DFT-PBEsol run on scheelite gadolinium vanadate finished: largest spin moment on one atom = 6.886 μB
DFT-HSE06 run on Cs2MoOBr5 (space group I4mm, tetragonal), (001) in-plane biaxial strain of +1.5% finished: largest spin moment on one atom = 0.482 μB, energy relative to the unstrained cell = 0.545 meV/atom, mean in-plane stress, positive in tension = 0.151 GPa
DFT-r2SCAN run on LiFeHf2O6 (space group R3, rhombohedral) finished: largest spin moment on one atom = 4.069 μB
r2SCAN+rVV10 run on FeNbO4 (space group F222) finished: largest spin moment on one atom = 3.939 μB
r2SCAN+rVV10 run on CsScMnCl6 (space group P312, trigonal) finished: largest spin moment on one atom = 4.557 μB
DFT-HSE06 run on PbFe2I6 (space group C2/m, monoclinic), keeping the PbMn2I6 lattice finished: largest spin moment on one atom = 3.686 μB
HISS run on nickel(II) oxide (space group R-3m, rhombohedral) finished: largest spin moment on one atom = 1.733 μB [experimental value: ordered moment = 2 μB (rhombohedral, for Ni, neutron diffraction)]
PBEsol+SOC run on MoTlOCl4 (space group C2, monoclinic), (100) in-plane biaxial strain of -1.5% finished: largest spin moment on one atom = 0.764 μB, largest orbital moment on one atom, in size = 0.032 μB
r2SCANh run on InFeCl6 (space group P-1, triclinic) finished: largest spin moment on one atom = 4.061 μB
mTASK run on gadolinium pyrosilicate (space group C2/m, monoclinic), (100) in-plane biaxial strain of +0.75% finished: largest spin moment on one atom = 6.773 μB
PBEsol+SOC run on MnS (space group Cmc21) finished: largest spin moment on one atom = 3.870 μB, largest orbital moment on one atom, in size = 0.005 μB [experimental value: MnS (α, Fm-3m): ordered moment = 5 μB (for Mn, 4.2 K)]
r2SCAN+rVV10 run on Cs2NiF5 (space group P4/mmm, tetragonal) finished: largest spin moment on one atom = 0.835 μB
DFT-HSE06 run on FrRuCl4F2 (space group P-1) (remark: not the ground state) finished: largest spin moment on one atom = 2.172 μB
HISS run on Mg3VO4 (space group Cmmm) (remark: not the ground state) finished: largest spin moment on one atom = 2.431 μB
DFT-HSE06 run on NiZrO3 (space group R-3, rhombohedral) finished: largest spin moment on one atom = 1.756 μB
MS1 run on VF2Cl2 (space group P2/c, monoclinic) finished: largest spin moment on one atom = 0.991 μB
DFT-HSE06 run on Y2CrN3 (space group C2/m) finished: largest spin moment on one atom = 2.940 μB
B3PW91 run on Bi2CrAlO6 (space group R3), on the lattice of Bi2CrGaO6 finished: largest spin moment on one atom = 2.829 μB
DFT-r2SCAN run on Sr2CoZnO2Se2 (space group P3m1, trigonal), uniaxial ε_[11-20] = -1.5%, ε⊥ = 0 (remark: not the ground state) finished: largest spin moment on one atom = 2.331 μB, energy relative to the unstrained cell = 1.685 meV/atom, uniaxial stress, positive in tension = -1.784 GPa
DFT-HSE06 run on MgMnC2O6 (space group R-3, rhombohedral), (10-10) in-plane biaxial strain of -0.5% finished: largest spin moment on one atom = 4.501 μB, energy relative to the unstrained cell = 0.311 meV/atom, mean in-plane stress, positive in tension = -1.009 GPa
mBEEF run on LiSrCuF6 (space group P312, trigonal) finished: largest spin moment on one atom = 1.171 μB
OFR2 run on M'-gadolinium tantalate, sheared by +4.5% between the [010] and [100] axes finished: largest spin moment on one atom = 6.648 μB
DFT-HSE06 run on Fr2MnI2Cl4 (space group I4/mmm, tetragonal), (001) in-plane biaxial strain of +0.5% finished: largest spin moment on one atom = 3.733 μB, energy relative to the unstrained cell = -38.26 meV/atom, mean in-plane stress, positive in tension = 0.138 GPa
r2SCAN+rVV10 run on CuSnF6 (space group P-1, triclinic), ε_[010] = -4.5%, uniaxial finished: largest spin moment on one atom = 0.815 μB, energy relative to the unstrained cell = 3.172 meV/atom, uniaxial stress, positive in tension = -1.910 GPa
MS-PBEl run on KErS2 (space group R-3m) (remark: not the ground state) finished: largest spin moment on one atom = 2.855 μB
WC run on LaFeF6 (space group Fm-3m, cubic), (110) in-plane biaxial strain of +1.6% finished: largest spin moment on one atom = 4.086 μB
r2SCAN+SOC run on CoPdCu2N (space group P4/mmm), -4.5% biaxial strain in the (001) plane, other dimensions held finished: largest spin moment on one atom = 1.556 μB, largest orbital moment on one atom, in size = 0.092 μB
PBEsol+SOC run on CsKFeGeTe4 (space group I222, orthorhombic) finished: largest spin moment on one atom = 3.236 μB, largest orbital moment on one atom, in size = 0.096 μB
PBEsol+SOC run on LiFeF4 (space group Cmmm, orthorhombic), ε_[100] = +1.6%, uniaxial finished: largest spin moment on one atom = 4.072 μB, largest orbital moment on one atom, in size = 0.017 μB
r2SCAN+rVV10 run on MgLu2CoO6 (space group R-3, rhombohedral) finished: largest spin moment on one atom = 0.837 μB
DFT-HSE06 run on Eu2FeH6 (space group Fm-3m, cubic), (001) in-plane biaxial strain of -0.5% finished: largest spin moment on one atom = 6.875 μB, energy relative to the unstrained cell = 0.214 meV/atom, mean in-plane stress, positive in tension = -0.669 GPa
HISS run on Cd5NiO6 (space group C2/m, monoclinic) finished: largest spin moment on one atom = 1.780 μB